When AlIn<sub>2</sub>GaAs<sub>4</sub> in P-42m, No. 111 is calculated with DFT (PBE), the energy of mixing from Al3GaAs4 and In3GaAs4 in the P-43m structure is 10.01 meV/atom.